According to vdW-DF3-opt1, InIr2Zr (space group P4/mmm, #123) has a volume per atom of 17 A^3/atom. At the DFT-HSE06 level, Cd2SnCs2Te4 (space group C2/m, #12) shows a volume per atom of 39 A^3/atom. According to DFT (LDA), TiSi2C3 (space group P3m1, #156) has a volume per atom of 11 A^3/atom. According to DFT-PBEsol, ZnY4Si3 (space group P4/mmm, #123) has a volume per atom of 21 A^3/atom. At the DFT (LDA) level, Sr8RuIr3 (space group Pm-3m) (+1% uniaxial strain along [111]) shows a volume per atom of 29 A^3/atom. At the DFT-r2SCAN level, MnCd2S3 (space group P63mc, #186) (remark: not the ground state) shows a volume per atom of 24 A^3/atom. At the DFT-HSE06 level, Ta2Cr2C3 (space group C2/m, #12) shows a volume per atom of 11 A^3/atom. At the DFT-HSE06 level, Zr4PtNi (space group P4/mmm) shows a volume per atom of 19 A^3/atom. At the DFT-HSE06 level, Ga2Li2SSe3 (space group C2, #5) shows a volume per atom of 22 A^3/atom. According to DFT-PBEsol, Ti2MoSi2 (space group C2/m) has a volume per atom of 14 A^3/atom. At the GFN1-xTB (tight binding) level, CdPb6STe6 (space group R3m, #160) (+1.5% (0001) biaxial strain) shows a volume per atom of 29 A^3/atom. According to DFT-r2SCAN, PdCoSi (space group F-43m, #216) has a volume per atom of 14 A^3/atom. According to OFR2, AgSr2 (space group Pnnm, #58) (at a pressure of 2 GPa) has a volume per atom of 39 A^3/atom. At the vdW-DF3-opt1 level, GaInSe2 (space group P3m1, #156) (at a pressure of 1.5 GPa) shows a volume per atom of 25 A^3/atom. At the DFT-PBEsol level, SrGaSi (space group P-6m2) shows a volume per atom of 23 A^3/atom. At the DFT-PBEsol level, Al3Mo2 (space group C2/m, #12) shows a volume per atom of 15 A^3/atom.